HSE06 hybrid DFT run on MgCuP (space group P63mc), (11-20) surface, 7.9 Å film finished: ⟨d_NN⟩ = 2.389 Å, film thickness (nucleus to nucleus) = 7.430 Å, shortest interatomic distance = 2.241 Å
DFT (PBEsol) run on TaPt, (110) film, about 9 Å thick ({11-22} on the underlying hexagonal axes), with Cu for the outermost Pt finished: ⟨d_NN⟩ = 2.660 Å, thickness excluding van der Waals radii = 7.854 Å, separation between a replacement atom and the closest atom in the rest of the thin film = 2.590 Å
DFT (PBEsol) run on CaZn₂AlSi, (100) thin film, ~12 Å thick ({100} of the parent tetragonal lattice), outermost Ca replaced by Li finished: ⟨d_NN⟩ = 2.558 Å, thickness excluding van der Waals radii = 10.38 Å, separation between a replacement atom and the closest atom in the rest of the thin film = 2.756 Å
r2SCAN meta-GGA run on trigonal AlGeO₃(112̄0) slab (space group P3̄1m, #162), film 7.3 angstroms in thickness finished: ⟨d_NN⟩ = 1.757 Å, film thickness (nucleus to nucleus) = 6.701 Å, shortest interatomic distance = 1.691 Å
r2SCAN meta-GGA run on rhombohedral WCo(101̄0) slab (space group R3̄m, #166), film 5.4 angstroms in thickness finished: ⟨d_NN⟩ = 2.547 Å, film thickness (nucleus to nucleus) = 4.327 Å, shortest interatomic distance = 2.519 Å
r2SCAN meta-GGA run on orthorhombic YHfNi₂Al₄(010) slab (space group Amm2, #38), film 10.1 angstroms in thickness finished: ⟨d_NN⟩ = 2.480 Å, film thickness (nucleus to nucleus) = 8.485 Å, shortest interatomic distance = 2.386 Å
r2SCAN meta-GGA run on tetragonal Sr₂Sc₂Bi₂S(100) slab (space group I4/mmm, #139), film 7.3 angstroms in thickness finished: ⟨d_NN⟩ = 2.818 Å, film thickness (nucleus to nucleus) = 5.323 Å, shortest interatomic distance = 2.441 Å
DFT (PBEsol) run on cubic TaRu₂Fe(110) slab (space group Fm3̄m, #225), film 8.6 angstroms in thickness finished: ⟨d_NN⟩ = 2.574 Å, film thickness (nucleus to nucleus) = 6.512 Å, shortest interatomic distance = 2.546 Å
DFT (PBEsol) run on WMo, (111) thin film, thickness of about 7 Å, with substitution of the outermost W by Ta finished: ⟨d_NN⟩ = 2.612 Å, thickness excluding van der Waals radii = 6.070 Å, separation between a replacement atom and the closest atom in the rest of the thin film = 2.628 Å
r2SCAN meta-GGA run on tetragonal HfZrAg₂(110) slab (space group P4mm, #99), film 7.3 angstroms in thickness finished: ⟨d_NN⟩ = 2.846 Å, film thickness (nucleus to nucleus) = 5.003 Å, shortest interatomic distance = 2.759 Å
r2SCAN meta-GGA run on cubic WMo₂Cr(110) slab (space group F4̄3m, #216), film 8.7 angstroms in thickness (remark: doubtful) finished: ⟨d_NN⟩ = 2.620 Å, film thickness (nucleus to nucleus) = 6.554 Å, shortest interatomic distance = 2.591 Å
r2SCAN meta-GGA run on tetragonal TaRh₅Ga₄(110) slab (space group P4/mmm, #123), film 4.1 angstroms in thickness finished: ⟨d_NN⟩ = 2.592 Å, film thickness (nucleus to nucleus) = 2.325 Å, shortest interatomic distance = 2.581 Å
DFT (PBEsol) run on tetragonal RhPd₃(100) slab (space group I4/mmm, #139), film 7.7 angstroms in thickness finished: ⟨d_NN⟩ = 2.659 Å, film thickness (nucleus to nucleus) = 5.761 Å, shortest interatomic distance = 2.620 Å
r2SCAN meta-GGA run on tetragonal Na₄SnSe₄(001) slab (space group P4̄2₁c, #114), film 7.3 angstroms in thickness finished: ⟨d_NN⟩ = 2.702 Å, film thickness (nucleus to nucleus) = 6.441 Å, shortest interatomic distance = 2.519 Å
r2SCAN meta-GGA run on hexagonal Y₃PtAu₂In₃(101̄0) slab (space group P6̄2m, #189), film 13.3 angstroms in thickness finished: ⟨d_NN⟩ = 2.863 Å, film thickness (nucleus to nucleus) = 11.68 Å, shortest interatomic distance = 2.759 Å
r2SCAN meta-GGA run on TiCoP (space group Pnma), (001) surface, 13.5 Å film finished: ⟨d_NN⟩ = 2.316 Å, film thickness (nucleus to nucleus) = 12.40 Å, shortest interatomic distance = 2.165 Å
r2SCAN meta-GGA run on rhombohedral MgTiN₂(101̄0) slab (space group R3̄m, #166), film 4.3 angstroms in thickness finished: ⟨d_NN⟩ = 1.927 Å, film thickness (nucleus to nucleus) = 4.077 Å, shortest interatomic distance = 1.753 Å
r2SCAN meta-GGA run on Rh2Pd (space group P-3m1), (0001) surface, 13.2 Å film finished: ⟨d_NN⟩ = 2.687 Å, film thickness (nucleus to nucleus) = 11.00 Å, shortest interatomic distance = 2.652 Å
r2SCAN meta-GGA run on hexagonal Pd₃Cu(0001) slab (space group P6₃/mmc, #194), film 4.4 angstroms in thickness finished: ⟨d_NN⟩ = 2.644 Å, film thickness (nucleus to nucleus) = 2.239 Å, shortest interatomic distance = 2.644 Å
r2SCAN meta-GGA run on tetragonal Ti₅Sb₃(101) slab (space group I4/mcm, #140), film 7.2 angstroms in thickness finished: ⟨d_NN⟩ = 2.745 Å, film thickness (nucleus to nucleus) = 5.717 Å, shortest interatomic distance = 2.700 Å
r2SCAN meta-GGA run on HfAuN (space group Pmmn), (010) surface, 10.1 Å film finished: ⟨d_NN⟩ = 2.306 Å, film thickness (nucleus to nucleus) = 8.194 Å, shortest interatomic distance = 2.014 Å
DFT (PBEsol) run on Ta2Co3Cu3 (space group Cm), (010) surface, 7.2 Å film finished: ⟨d_NN⟩ = 2.458 Å, film thickness (nucleus to nucleus) = 5.478 Å, shortest interatomic distance = 2.406 Å
r2SCAN meta-GGA run on monoclinic BaCuCrTe₃(010) slab (space group P2₁/m, #11), film 6.3 angstroms in thickness finished: ⟨d_NN⟩ = 2.733 Å, film thickness (nucleus to nucleus) = 4.936 Å, shortest interatomic distance = 2.534 Å
r2SCAN meta-GGA run on orthorhombic V₃W₂Mo₃(010) slab (space group Immm, #71), film 6.5 angstroms in thickness finished: ⟨d_NN⟩ = 2.627 Å, film thickness (nucleus to nucleus) = 4.341 Å, shortest interatomic distance = 2.583 Å
DFT (PBEsol) run on FeZn (space group P4/mmm), (110) surface, 10.7 Å film finished: ⟨d_NN⟩ = 2.482 Å, film thickness (nucleus to nucleus) = 9.069 Å, shortest interatomic distance = 2.393 Å
r2SCAN meta-GGA run on Ir4Ni (space group R-3m), (10-11) surface, 9.3 Å film finished: ⟨d_NN⟩ = 2.560 Å, film thickness (nucleus to nucleus) = 8.407 Å, shortest interatomic distance = 2.513 Å
HSE06 hybrid DFT run on Ca4BiTe2Br (space group I4/mmm), (100) surface, 12.5 Å film finished: ⟨d_NN⟩ = 3.109 Å, film thickness (nucleus to nucleus) = 9.970 Å, shortest interatomic distance = 3.052 Å
r2SCAN meta-GGA run on orthorhombic Ba₄AsBr₅(100) slab (space group Immm, #71), film 4.9 angstroms in thickness finished: ⟨d_NN⟩ = 3.120 Å, film thickness (nucleus to nucleus) = 2.928 Å, shortest interatomic distance = 2.956 Å
r2SCAN meta-GGA run on monoclinic Rh₅Sn(010) slab (space group C2/m, #12), film 7.8 angstroms in thickness finished: ⟨d_NN⟩ = 2.655 Å, film thickness (nucleus to nucleus) = 6.206 Å, shortest interatomic distance = 2.631 Å
r2SCAN meta-GGA run on tetragonal Fe₃Co(100) slab (space group P4/nmm, #129), film 7.0 angstroms in thickness finished: ⟨d_NN⟩ = 2.417 Å, film thickness (nucleus to nucleus) = 5.606 Å, shortest interatomic distance = 2.367 Å
r2SCAN meta-GGA run on TiTaMoCo (space group F-43m), (110) surface, 6.5 Å film finished: ⟨d_NN⟩ = 2.598 Å, film thickness (nucleus to nucleus) = 4.336 Å, shortest interatomic distance = 2.518 Å
r2SCAN meta-GGA run on tetragonal Sc₅Pd₄Zn(110) slab (space group P4/mmm, #123), film 4.6 angstroms in thickness finished: ⟨d_NN⟩ = 2.664 Å, film thickness (nucleus to nucleus) = 2.423 Å, shortest interatomic distance = 2.630 Å